First-principles data

r2SCAN meta-GGA predicts that AgIr2Y5 (I4/mcm) has an Y 4d orbital occupancy per atom of 2.0, a normalized first moment of the occupied Y 4d projected density of states about E_F of -2.08 eV, an Ir 5d orbital occupancy per atom of 8.1, a normalized first moment of the occupied Ir 5d projected density of states about E_F of -2.75 eV, an Ag 4d orbital occupancy per atom of 9.8 and a normalized first moment of the occupied Ag 4d projected density of states about E_F of -5.06 eV.
r2SCAN meta-GGA gives Pt2B (Fddd) a Pt 5d orbital occupancy per atom of 8.8, a normalized first moment of the occupied Pt 5d projected density of states about E_F of -4.07 eV, a B 2p orbital occupancy per atom of 2.5 and a normalized first moment of the occupied B 2p projected density of states about E_F of -5.63 eV.
r2SCAN meta-GGA gives Rh4LaBa (F-43m) a Ba 5p orbital occupancy per atom of 5.8, a normalized first moment of the occupied Ba 5p projected density of states about E_F of -12.86 eV, a La 5d orbital occupancy per atom of 2.3, a normalized first moment of the occupied La 5d projected density of states about E_F of -2.33 eV, a La 4f orbital occupancy per atom of 0.3 and a normalized first moment of the occupied La 4f projected density of states about E_F of -1.44 eV.
r2SCAN meta-GGA gives Sn2PtTi8 (C2/m) a Sn 5p orbital occupancy per atom of 3.3 and a normalized first moment of the occupied Sn 5p projected density of states about E_F of -3.16 eV.
r2SCAN meta-GGA gives Ni3ZnC (Pm-3m) a Ni 3d orbital occupancy per atom of 8.8, a normalized first moment of the occupied Ni 3d projected density of states about E_F of -2.11 eV, a Zn 3d orbital occupancy per atom of 10, a normalized first moment of the occupied Zn 3d projected density of states about E_F of -7.25 eV, a C 2p orbital occupancy per atom of 3.6 and a normalized first moment of the occupied C 2p projected density of states about E_F of -5.82 eV.
r2SCAN meta-GGA predicts that GaZn2Pt4Ti (P4/mmm) has a Ga 4s orbital occupancy per atom of 1.2, a normalized first moment of the occupied Ga 4s projected density of states about E_F of -7.99 eV, a Ga 4p orbital occupancy per atom of 2.6 and a normalized first moment of the occupied Ga 4p projected density of states about E_F of -4.92 eV.
r²SCAN+rVV10 predicts that Rb2CoCrSe4 (Fddd) has a Rb 4p orbital occupancy per atom of 6.0, a centroid of the occupied Rb 4p PDOS (E_VBM = 0) of -11.31 eV, a Co 3d orbital occupancy per atom of 7.5, a centroid of the occupied Co 3d PDOS (E_VBM = 0) of -3.11 eV, a Cr 3d orbital occupancy per atom of 5.0 and a centroid of the occupied Cr 3d PDOS (E_VBM = 0) of -2.64 eV.
r2SCAN meta-GGA predicts that Pt2RuMg8 (Immm) has a Ru 4d orbital occupancy per atom of 8.2, a normalized first moment of the occupied Ru 4d projected density of states about E_F of -1.49 eV, a Pt 5d orbital occupancy per atom of 9.5 and a normalized first moment of the occupied Pt 5d projected density of states about E_F of -3.42 eV.
r2SCAN meta-GGA predicts that PaTlK2F8 (I-4m2) has a Pa 6d orbital occupancy per atom of 1.3, a centroid of the occupied Pa 6d PDOS (E_VBM = 0) of -4.08 eV, a Pa 5f orbital occupancy per atom of 1.3, a centroid of the occupied Pa 5f PDOS (E_VBM = 0) of -3.01 eV, a F 2p orbital occupancy per atom of 5.5 and a centroid of the occupied F 2p PDOS (E_VBM = 0) of -2.83 eV.
r2SCAN meta-GGA predicts that K2TiSi3O9·H2O (P212121) has a Si 3p orbital occupancy per atom of 0.9, a centroid of the occupied Si 3p PDOS (E_VBM = 0) of -4.07 eV, an O 2p orbital occupancy per atom of 5.1 and a centroid of the occupied O 2p PDOS (E_VBM = 0) of -2.32 eV.
r2SCAN meta-GGA gives AlAuNb2 (I4/mmm) a Nb 4d orbital occupancy per atom of 4.4, a normalized first moment of the occupied Nb 4d projected density of states about E_F of -1.97 eV, an Au 5d orbital occupancy per atom of 9.4, a normalized first moment of the occupied Au 5d projected density of states about E_F of -5.44 eV, an Al 3p orbital occupancy per atom of 2.3 and a normalized first moment of the occupied Al 3p projected density of states about E_F of -3.11 eV.
r2SCAN meta-GGA predicts that SrAu11Sn (C2/m) has an Au 5d orbital occupancy per atom of 9.8, a normalized first moment of the occupied Au 5d projected density of states about E_F of -4.45 eV, a Sn 5s orbital occupancy per atom of 1.6, a normalized first moment of the occupied Sn 5s projected density of states about E_F of -8.12 eV, a Sn 5p orbital occupancy per atom of 3.0 and a normalized first moment of the occupied Sn 5p projected density of states about E_F of -4.21 eV.
r²SCAN+rVV10 predicts that C15H20O4S (P-1) has a C 2p orbital occupancy per atom of 2.9, a centroid of the occupied C 2p PDOS (E_VBM = 0) of -4.42 eV, a H 1s orbital occupancy per atom of 0.7, a centroid of the occupied H 1s PDOS (E_VBM = 0) of -5.21 eV, an O 2p orbital occupancy per atom of 4.8 and a centroid of the occupied O 2p PDOS (E_VBM = 0) of -3.60 eV.
r2SCAN meta-GGA predicts that Sn3PtPd4Sr2 (P-4m2) has a Sn 5p orbital occupancy per atom of 2.9 and a normalized first moment of the occupied Sn 5p projected density of states about E_F of -2.87 eV.
r2SCAN meta-GGA predicts that SnTiSr2O6 (C2/m) has an O 2p orbital occupancy per atom of 5.1 and a centroid of the occupied O 2p PDOS (E_VBM = 0) of -1.93 eV.
r2SCAN meta-GGA gives In2Cu5Ba (Immm) an In 5p orbital occupancy per atom of 2.6 and a normalized first moment of the occupied In 5p projected density of states about E_F of -2.44 eV.
r2SCAN meta-GGA predicts that Rh9Cr2V (P4/mmm) has a V 3d orbital occupancy per atom of 3.7, a normalized first moment of the occupied V 3d projected density of states about E_F of -2.40 eV, a Cr 3d orbital occupancy per atom of 4.9, a normalized first moment of the occupied Cr 3d projected density of states about E_F of -2.29 eV, a Rh 4d orbital occupancy per atom of 8.2 and a normalized first moment of the occupied Rh 4d projected density of states about E_F of -3.07 eV.
r²SCAN+rVV10 predicts that AuCuK4Sb2 (C2/m) has a Sb 5s orbital occupancy per atom of 1.7, a centroid of the occupied Sb 5s PDOS (E_VBM = 0) of -8.49 eV, a Sb 5p orbital occupancy per atom of 4.5 and a centroid of the occupied Sb 5p PDOS (E_VBM = 0) of -1.34 eV.
r2SCAN meta-GGA gives TiLaSbO6 (P312) a La 5d orbital occupancy per atom of 1.0, a centroid of the occupied La 5d PDOS (E_VBM = 0) of -2.28 eV, a La 4f orbital occupancy per atom of 0.2, a centroid of the occupied La 4f PDOS (E_VBM = 0) of -1.20 eV, a Ti 3d orbital occupancy per atom of 1.9 and a centroid of the occupied Ti 3d PDOS (E_VBM = 0) of -2.56 eV.
r²SCAN+rVV10 predicts that AgTeF5 (Pnma) has a F 2p orbital occupancy per atom of 5.6 and a centroid of the occupied F 2p PDOS (E_VBM = 0) of -4.06 eV.
r²SCAN+rVV10 predicts that KNaPt(CN)4·3H2O (Cc) has a K 3p orbital occupancy per atom of 6.0, a centroid of the occupied K 3p PDOS (E_VBM = 0) of -13.05 eV, a Pt 5d orbital occupancy per atom of 8.5, a centroid of the occupied Pt 5d PDOS (E_VBM = 0) of -4.09 eV, a C 2p orbital occupancy per atom of 2.5 and a centroid of the occupied C 2p PDOS (E_VBM = 0) of -4.96 eV.
r2SCAN meta-GGA gives La3InO3 (C2/m) a La 5d orbital occupancy per atom of 1.4, a normalized first moment of the occupied La 5d projected density of states about E_F of -3.92 eV, a La 4f orbital occupancy per atom of 0.2, a normalized first moment of the occupied La 4f projected density of states about E_F of -3.45 eV, an In 5s orbital occupancy per atom of 1.3 and a normalized first moment of the occupied In 5s projected density of states about E_F of -4.83 eV.
r2SCAN meta-GGA gives Sr2ZnGa7 (P-4m2) a Zn 3d orbital occupancy per atom of 10, a normalized first moment of the occupied Zn 3d projected density of states about E_F of -7.53 eV, a Ga 4s orbital occupancy per atom of 1.1, a normalized first moment of the occupied Ga 4s projected density of states about E_F of -6.65 eV, a Ga 4p orbital occupancy per atom of 2.4 and a normalized first moment of the occupied Ga 4p projected density of states about E_F of -3.24 eV.
r2SCAN meta-GGA gives cesium gadolinium sulfate (CsGd(SO4)2) (R32) a S 3p orbital occupancy per atom of 1.2, a centroid of the occupied S 3p PDOS (E_VBM = 0) of -5.95 eV, an O 2p orbital occupancy per atom of 4.9 and a centroid of the occupied O 2p PDOS (E_VBM = 0) of -2.60 eV.